C₁₆H₄Cl₄N₄ (P-1), under an applied pressure of 1.5 GPa by LDA → calculated bandgap energy 1.5 eV
Au₆Fe₂Li (C2/m) by PBEsol → total magnetic moment per atom 0.7 μB per atom
Ag₂Al₈Ni₂RuW₃ (Fmmm), in the unit cell of RuW₃Ni₂Cu₂Al₈ by PBEsol → density of states within about 0.4 eV of the Fermi energy 0.437 states/eV per atom, Voigt–Reuss–Hill shear modulus 79.51 GPa, Hill-averaged Young's modulus 211.2 GPa, Poisson's ratio from the Hill-averaged bulk and shear moduli 0.329, vL (polycrystal) 5.812 km/s, polycrystalline transverse sound velocity 2.937 km/s
AlIrSrTi (F-43m) by N12 (remark: without LO-TO splitting) → maximum zone-center phonon frequency (no LO-TO splitting) 285 1/cm
Ba₃Ga₂Ge₂ (Immm), in the unit cell of Ba₃Al₂Ge₂ by LDA → density of states within about 0.2 eV of the Fermi energy 0.408 states/eV per atom
Au₂MgSeSiTe₃ (P1) by PET-MAD-S 1.6 (machine-learned potential) → compression modulus 15 GPa
AlN₂Sc (Pca2₁) by r2SCAN → hole effective mass (harmonic mean over directions) 0.751 m_0
CoNiP₂Sr (F222), ordered, space group I-4m2 by r2SCAN → total magnetic moment per atom 0.3 μB per atom
Hg₃S₄Sn (Pmm2) by PBEsol → hole effective mass (harmonic mean over directions) 1.318 m_0, ΔE vs. I-42m order 3.947 meV/atom
VW₃Zr₂ (P4/mmm) by MACE-MPA-0 (machine-learned potential) → elastic tensor component C44 30.47 GPa, Poisson's ratio from the Hill-averaged bulk and shear moduli 0.389, vL (polycrystal) 4.372 km/s, polycrystalline transverse sound velocity 1.861 km/s, Debye temperature from elastic wave velocities 240.8 K
Sc4PtAg3 (P4/mmm) by PBEsol → elastic tensor component C33 126.2 GPa, elastic tensor component C44 49.10 GPa, Poisson's ratio from the Hill-averaged bulk and shear moduli 0.350, vL (polycrystal) 4.400 km/s, polycrystalline transverse sound velocity 2.112 km/s, Debye temperature from elastic wave velocities 265.9 K
Ge₅Ni₄V₂ (Ibam) by PBEsol → ΔHf -0.2 eV/atom
AgGdMg₂ (I4/mmm), under an applied pressure of 4.5 GPa by PBEsol → density of states within about 0.4 eV of the Fermi energy 0.876 states/eV per atom, largest atomic spin magnetic moment 7.160 μB
CrNb₅ (Cmmm) by SevenNet-l3i5 (machine-learned potential) → volume per atom 17 Å3/atom
Sc3Ti5N8 (R-3m), +1% uniaxial strain along [1-100] by r2SCAN → volume per atom 10 Å3/atom
Cu₂GeV (I4/mmm), [110] axis strained uniaxially by +2% by r2SCAN → strain averaged over the two transverse directions -0.589 %
BaCaO₆Ti₂ (Amm2), +3% (010) biaxial strain by r2SCAN → effective mass of electrons 0.90 m_0
AuCuIn₂Ni₂ (Cmmm), [001] axis strained uniaxially by -1.5% by r2SCAN → density of states within about 0.2 eV of the Fermi energy 0.565 states/eV per atom, elastic strain energy 2.113 meV/atom, uniaxial stress (tension positive) -2.508 GPa
Br₆Li₂Re (P-31m) by LDA (remark: not the ground state) → compression modulus 22 GPa
HfP₂Sb₂Zr₃ (P3m1), (10-10) biaxial strain, ε∥ = -1.5%, ε⊥ = 0 by HSE12s+SOC → density of states within about 0.2 eV of the Fermi energy 0.186 states/eV per atom
Hg2Zn5S7 (I-4m2) by PBEsol → effective mass of electrons 0.13 m_0
MnFe2PtNi2 (C2/m) by PBEsol+DMFT → largest paramagnetic-state d-shell local moment at long times 3.376 μB, largest instantaneous d-electron local moment 3.580 μB
wurtzite CdSe (P6₃mc), shear strain of +2.25% between the [0001] and [11-20] directions by r2SCAN → effective mass of electrons 0.10 m_0; vs observed: unstrained CdSe (wurtzite, P63mc): electron mass 0.13 m_e (300 K)
Ca2HfTi3Ir4 (C222) by vdW-DF-cx → density of states within about 0.2 eV of the Fermi energy 0.782 states/eV per atom
CdTe₂Zn (P-4m2), [110] axis strained uniaxially by +1.5% by PBEsol → hole effective mass (harmonic mean over directions) 0.161 m_0, elastic strain energy 0.656 meV/atom, uniaxial stress (tension positive) 0.495 GPa
Pd2Sn3 (P63/mmc) by HSE06 → volume per atom 21 Å3/atom
CdH₁₂O₉Te (R3), in the unit cell of MgH₁₂TeO₉ by PBEsol → mean NN distance 1.181 Å, average Cd-site bond length (6 nearest neighbors) 2.279 Å
Ge2H12Al2N2 (P21/c) by rSCAN → effective mass of electrons 0.86 m_0
Hg₄S₇SeZn₄ (P3m1) by r2SCANh → calculated Eg (direct) 1.016 eV
AlAs₂In₅N₄ (P3m1) by HSE06 → density of states within about 0.4 eV of the Fermi energy 0.090 states/eV per atom
tetragonal F₂Pd by PBEsol (remark: doubtful: a missing or small moment may come from starting with too little spin, or none) → density of states within about 0.2 eV of the Fermi energy 0.785 states/eV per atom
BeCd₃Mg₂Se₆ (P3m1) by PET-OMat-S (machine-learned potential) (remark: without LO-TO splitting) → maximum zone-center phonon frequency (no LO-TO splitting) 514 1/cm